Simulation summary

[r2SCAN] initially clean Mo(110) surface with H at a coverage of 1.2 × 10¹⁴ cm⁻², recoil ejection of H from the surface, outward normal impulse on an outermost hydrogen atom bound to the surface via 3 molybdenum neighbors, 0.84 nm² simulation cell at 0 K: mean H–Mo anchoring bond length, pre-kick = 2.01 Å, Bader charge on the kicked H atom before the kick = -0.44 e, average QTAIM charge of the Mo atoms directly bonded to it before the impulse = 0.08 e